DFT results

| formula | space group | theory | result |
|---|---|---|---|
| Y4CoCr3O12 | P-1 | r²SCAN+U | bulk elastic modulus 205 GPa |
| C11H9N5S | P-1 | r²SCAN+rVV10 | average net Bader charge per C atom 0.30 e; average net Bader charge per H atom 0.14 e; average net Bader charge per N atom -0.92 e; average net Bader charge per S atom 0.03 e |
| Pt3P2S8 | P-3m1 | r²SCAN+rVV10 | G-modulus 9.9 GPa; E-modulus 25.0 GPa; negative ratio of transverse to axial strain 0.27; density 4.88 g/cm3; bulk modulus under hydrostatic loading 17.5 GPa; elastic anisotropy (universal index) 0.49 |
| Sr2GdCu2GaO7 | Ima2 | r²SCAN+U | largest spin magnetic moment in an atom-centered sphere 6.88 μB; average spin splitting in the highest 1 eV of occupied states 0.007 eV; mean spin-splitting energy over the first 1 eV of the unoccupied bands 0.001 eV; ΔE (lowest non-altermagnetic order minus lowest altermagnetic order) 0.0 meV per magnetic atom |